We ran HSE06 on a neutral Se antisite on the S site (next to 4 Cd) in Cd3Zn3S2Se4 in P3m1 (supercell size: 48 atoms, reference: pure elements) and found that its defect formation enthalpy ΔHf is 0.12 eV. We ran HSE06 on a neutral vacancy on the Mg sublattice (next to 10 Ga and 2 Mg) in Mg3Ga13 in Amm2 (32-atom supercell, Mg-rich conditions) (remark: doubtful: it includes the strain energy of another functional's geometry) and found that its defect formation enthalpy ΔHf is 0.41 eV. When a neutral O interstitial in Y2In3Al3N8 in P-4 (32-atom cell, from the pure elements) is calculated with PBEsol, the defect formation enthalpy ΔHf is -0.39 eV. We ran PBEsol on a neutral vacancy on the Y sublattice in LaYInGa in P4mm (supercell size: 32 atoms, reference: pure elements) and found that its defect formation enthalpy ΔHf is 1.59 eV. We ran HSE06 on a neutral vacancy on the Hf sublattice (site 2 of 2) in Hf2ZrSiC4 in P3m1 (supercell size: 32 atoms, reference: pure elements) and found that its defect formation enthalpy ΔHf is 9.45 eV. When a neutral vacancy on the Co sublattice (site 1 of 2) in IrCo6Ni in P-6m2 (supercell size: 24 atoms, reference: pure elements) is calculated with PBEsol, the defect formation enthalpy ΔHf is 2.13 eV. When a neutral Mg vacancy in MgZn2O3 in P-3m1 (48-atom cell, from the pure elements) is calculated with SevenNet-0 (machine-learned potential), the defect formation enthalpy ΔHf is 6.52 eV. We ran HSE06 on a neutral vacancy on the Li sublattice in Li4Ca3Si2N6 in C2/m (supercell size: 30 atoms, reference: pure elements) (remark: doubtful: it includes the strain energy of another functional's geometry) and found that its defect formation enthalpy ΔHf is 2.94 eV. When a neutral vacancy on the Ca sublattice in CaNb2O6 (calcium metaniobate) in C2/m (supercell size: 36 atoms, reference: pure elements) is calculated with BLYP (remark: doubtful: it includes the strain energy of another functional's geometry), the defect formation enthalpy ΔHf is 11.34 eV. When a neutral La vacancy in LaNi4Si in Cmmm (36-atom cell, from the pure elements) is calculated with PET-OMAD-S (machine-learned potential), the defect formation enthalpy ΔHf is 3.69 eV. We ran HSE06 on a neutral vacancy on the O sublattice (4-fold site) in SrTcO3 in Imma (supercell size: 30 atoms, reference: pure elements) (remark: doubtful: it includes the strain energy of another functional's geometry) and found that its defect formation enthalpy ΔHf is 3.99 eV. When a neutral Mn antisite on the Ga site in MnFeGa in I4mm (supercell size: 27 atoms, reference: pure elements) is calculated with r²SCAN (remark: doubtful: it includes the strain energy of another functional's geometry), the defect formation enthalpy ΔHf is 0.00 eV. When a neutral H interstitial in Ba2Pt3PdZn4 in P-4m2 (30-atom cell, from the pure elements) is calculated with r²SCAN, the defect formation enthalpy ΔHf is 0.23 eV. We ran SevenNet-0 (machine-learned potential) on a neutral vacancy on the Pt sublattice (next to 8 Pt and 4 Sb) in CrPt6Sb in P4/mmm (supercell size: 32 atoms, reference: pure elements) and found that its defect formation enthalpy ΔHf is 0.22 eV. We ran r²SCAN on a neutral vacancy on the Sc sublattice (site 1 of 3) in Y2Sc3InN6 in Pm (supercell size: 24 atoms, reference: pure elements) and found that its defect formation enthalpy ΔHf is 9.52 eV. We ran LDA on a neutral C interstitial in Y4SiPTe2 in P2/m (32-atom cell, from the pure elements) (remark: doubtful: it includes the strain energy of another functional's geometry) and found that its defect formation enthalpy ΔHf is 1.79 eV. When a neutral vacancy on the O sublattice (site 2 of 5) in Tl2Se2O5 in P1 (supercell size: 27 atoms, reference: pure elements) is calculated with r²SCAN, the defect formation enthalpy ΔHf is 1.85 eV. When a neutral vacancy on the Ti sublattice in Ti2NbZn in I4/mmm (supercell size: 36 atoms, reference: pure elements) is calculated with PBEsol, the defect formation enthalpy ΔHf is 1.86 eV. When a neutral Sc antisite on the Zn site in Sc4PtZn2Ga in R-3m (supercell size: 32 atoms, reference: pure elements) is calculated with PET-OMAD-S (machine-learned potential), the defect formation enthalpy ΔHf is 1.12 eV. We ran optB86b-vdW on a neutral vacancy on the Al sublattice (site 5 of 7) in Ti5Al11 in P4mm (32-atom supercell, Ti-rich conditions) (remark: doubtful: it includes the strain energy of another functional's geometry) and found that its defect formation enthalpy ΔHf is 1.83 eV. We ran PBEsol on a neutral vacancy on the P sublattice in MnMoP2 in P6_3/mmc (supercell size: 32 atoms, reference: pure elements) and found that its defect formation enthalpy ΔHf is 3.17 eV. We ran HSE06 on a neutral Se antisite on the S site (site 1 of 2) in Cd5S2SeTe2 in Cm (supercell size: 30 atoms, reference: pure elements) and found that its defect formation enthalpy ΔHf is -0.01 eV. When a neutral vacancy on the Sn sublattice in Zr3Nb2Sn3 in P6_3/mcm (supercell size: 32 atoms, reference: pure elements) is calculated with PBEsol, the defect formation enthalpy ΔHf is 3.87 eV. We ran r2SCAN+D3(BJ) on a neutral Li interstitial in ordered HfSe1.5Te0.5 in P2/m (supercell size: 24 atoms, reference: pure elements) and found that its defect formation enthalpy ΔHf is -1.57 eV. We ran r2SCAN+SOC on a neutral N interstitial in Ta2Ge in I4/mcm (24-atom supercell, Ta-rich conditions) and found that its defect formation enthalpy ΔHf is -0.40 eV. We ran SevenNet-0 (machine-learned potential) on a neutral S antisite on the W site in K3WS4 in I-43m (supercell size: 32 atoms, reference: pure elements) and found that its defect formation enthalpy ΔHf is 3.44 eV. When a neutral vacancy on the Al sublattice in LaYGaAl in F-43m (supercell size: 32 atoms, reference: pure elements) is calculated with PBEsol (remark: doubtful), the defect formation enthalpy ΔHf is 1.14 eV. When a neutral N interstitial in Hf2AgZn2 in P4/mbm (supercell size: 30 atoms, reference: pure elements) is calculated with PBEsol, the defect formation enthalpy ΔHf is -2.09 eV. When a neutral Ru-on-Ga antisite in Sc3RuCo2Ga3 in P31m (27-atom cell, from the pure elements) is calculated with PET-OMat-S (machine-learned potential), the defect formation enthalpy ΔHf is 1.26 eV. When a neutral vacancy on the Hg sublattice (next to 4 Se) in Cd5Hg3Se6Te2 in P1 (supercell size: 32 atoms, reference: pure elements) is calculated with AM05 (remark: doubtful: it includes the strain energy of another functional's geometry), the defect formation enthalpy ΔHf is 2.20 eV. When a neutral H vacancy (site 1 of 2) in AgH2SO5 in P-1 (36-atom cell, from the pure elements) is calculated with LDA (remark: doubtful: it includes the strain energy of another functional's geometry), the defect formation enthalpy ΔHf is 2.94 eV. We ran SevenNet-0 (machine-learned potential) on a neutral vacancy on the Ni sublattice in Mo3Ni2N in P4_132 (supercell size: 24 atoms, reference: pure elements) and found that its defect formation enthalpy ΔHf is 1.72 eV.